1. tetragonal Li₂CdSiTe₄ in I4̄: r2SCAN total magnetic moment per atom 0.00 Bohr magnetons per atom
2. hexagonal lithium calcium phosphate in P6₃: DD-r2SCANH bandgap difference (lowest direct − fundamental, DD-r2SCANH) 0.00 eV